First-principles data

At the PBEsol level, a neutral vacant zirconium site in Zr3Ni4Si2 (P31m, trigonal) (27-atom cell, chemical potentials of the pure elements) shows a ΔE_f of 3.80 eV.